{"formula": "butanal adsorbed on bare α-MoO3(010)", "case": "coverage 0.77 per nm², intact", "xc": "r²SCAN+rVV10", "min. nonbonded d(O···Mo), O in adsorbate, Mo in surface [Å]": 3.18, "largest Δd(C-C) on adsorption [Å]": 0.024}